Simulation summary

Calculations on a surface Hf atom (bonded to 6 O, and to O of the adsorbate; 3.0 Å below the adsorbate-free surface's top heavy atom) beside intact adsorbed BuOH on amorphous HfO2 bearing 6.7 OH groups per square nanometer (coverage 0.84 × 10¹⁴ cm⁻²) with HSE06 ΔSCF on r2SCAN+rVV10 geometries (remark: its lab check passed, but had no case like this; one small patch, and a learned potential made the glass; its calibration, in a metal, may not carry over; less sure for a transition metal in a compound) yield a core-level Hf 4f7/2 binding energy (from the vacuum level of the adsorbate-free surface, calibrated to one measured line) of 20.96 eV.